harmonic transition-state theory on r2SCAN+rVV10//rev-vdW-DF2 run on HCOOH* → HCO* + OH* on rhodium(111) with a preadsorbed acac layer of 1.9 acac per nm², 1.57 nm² cell, acac: acetylacetonate (remark: the same calculation in rev-vdW-DF2 missed its lab check on clean surfaces' barriers; the slab's lower magnetic state isn't used) finished: log10 of the forward rate constant in s⁻¹ (200 °C) = 8.8, log10 of the forward rate constant in s⁻¹ (300 °C) = 9.4, log10 of the forward rate constant in s⁻¹ (400 °C) = 9.8, log10 of the backward rate constant in s⁻¹ (300 °C, per site at unit coverages) = 8.0
RPBE//rev-vdW-DF2 run on reaction HMe-amd* → Me-amd* + H* on Co(0001), HMe-amd: N,N'-dimethylacetamidine, Me-amd: N,N'-dimethylacetamidinate finished: energy of the transition state relative to the gas-phase reactant = 0.52 eV